Simulation summary

1. trigonal AgCl$_{6}$CoCs$_{2}$ (P-3m1): WC harmonic mean of the directional hole effective masses 3.332 m₀